orthorhombic MgLu3O (Pmmm)
functional: PBEsol
V/N: 20.6 A^3/atom

YIrH6 (R-3m)
functional: revTPSS
V/N: 8.2 A^3/atom